Computed values

Within HSE06 hybrid DFT, a Si dangling bond (backed by two C and one N) with added O near the interface of nitrided SiO2 on 4H-SiC(11-20) (0.7 Å into the 4H-SiC from interface 2) (remark: one site in one model; a lower structure may be missing; this method missed its lab check) is found to have an E(0/-1) − E_V in terms of the 4H-SiC valence band edge of 0.75 eV.